Simulation summary

At the ωB97X-D3(BJ) level, the product complex (PC) for the ligand exchange GaHF2(g) + AlH3(g) → GaH2F(g) + AlH2F(g) (singlet spin state) shows a Mayer bond index of the additional F–Al bond joining the two reactants of 0.71 and a total Hirshfeld charge of the reactant 1 fragment of -0.18 e.